## amorphous SiO2 with 4.1 OH/nm², reaction O-[C3H9Si]* + ZnEt2 → O-ZnEt* + [C3H9Si]Et (ZnEt2 = diethylzinc) at a full inhibitor layer of (dimethylamino)trimethylsilane (bound by SiMe3(NMe2) + H* → SiC3H9* + C2H7N; 2.8 per nm²), less one molecule per cell,, 1.45 nm² cell
ωB97M-V//r2SCAN+rVV10 results
remark: not checked against measurements; one patch of a glass that a learned potential made; the slab has a lower form
transition-state energy (relative to the separated reactants): 1.40 eV
activation barrier (from the adsorbed state): 2.24 eV
reaction energy (from the separated reactants to the adsorbed products): -0.54 eV
reaction energy (from the separated reactants to the separated products): 0.10 eV

## amorphous Si3N4 with 4.3 NH2 and 4.3 NH per nm², reaction APTES → SiC9H23NO3* (in which the surface's N-Si bond parts; APTES = (3-aminopropyl)triethoxysilane), 1.16 nm² cell
HSE06-D3(BJ)//r2SCAN+rVV10 results
remark: r2SCAN+rVV10 missed its lab check on barriers; its edge-sharing tetrahedra may be unusually reactive; one patch of a glass that a learned potential made; the slab has a lower form
transition-state energy (relative to the separated reactants): 0.09 eV

## clean (110) surface of tungsten, reaction Mo(CO)6 → Mo(CO)5* + CO* at a full inhibitor layer of butyl(dimethylamino)dimethylsilane (bound by SiMe2(nBu)(NMe2) → SiC8H20N* + ½ H2; 2.0 per nm²), less one molecule per cell,, 1.48 nm² cell
optB88-vdW//r2SCAN+rVV10 results
remark: not checked against measurements; from a constrained structure, not a true saddle
transition-state energy (relative to the separated reactants): -4.52 eV
shift of the transition-state energy by the inhibitor (inhibited less uninhibited surface, each at its best site): -0.02 eV

## amorphous Al2O3 with 7.2 OH per nm², reaction [C5H9O2]* + Mo(CO)6 → [C5H9O2]Mo(CO)5* + CO at a full inhibitor layer of pivalic acid (bound by tBuCOOH + OH* → C5H9O2* + H2O; 3.6 per nm²), less one molecule per cell,, 1.11 nm² cell
optB88-vdW//r2SCAN+rVV10 results
remark: not checked against measurements; one patch of a glass that a learned potential made; the slab has a lower form
transition-state energy (relative to the separated reactants): 0.99 eV
activation barrier (from the adsorbed state): 1.69 eV
reaction energy (from the separated reactants to the adsorbed products): 0.50 eV
reaction energy (from the separated reactants to the separated products): 0.96 eV

## clean (0001) surface of ruthenium, reaction Ru(dmbd)(CO)3 → Ru(dmbd)(CO)2* + CO* (Ru(dmbd)(CO)3 = tricarbonyl(2,3-dimethylbutadiene)ruthenium) at a full inhibitor layer of (dimethylamino)trimethylsilane (bound by SiMe3(NMe2) → SiC5H14N* + ½ H2; 1.9 per nm²), 1.57 nm² cell
rev-vdW-DF2//r2SCAN+rVV10 results
remark: not checked against measurements; from a constrained structure, not a true saddle; the inhibitors move aside, over an unknown barrier; the top may be a constrained point on the way into the layer
transition-state energy (relative to the separated reactants): 0.98 eV